DFT results

1. clean RuAl(110) surface, surface Ru atom (bonded to 6 Al and 4 Ru, and to N of the adsorbate; 0.2 Å above the adsorbate-free surface's top heavy atom; one of 2 alike) beside intact adsorbed SiH(NMe2)3, θ = 1.00 nm⁻²: RPBE ΔSCF on r²SCAN+rVV10 geometries (remark: its lab check passed, but had no case like this; at best metastable, as a reacted form is lower) Ru 3d5/2 CLS relative to the substrate component 0.14 eV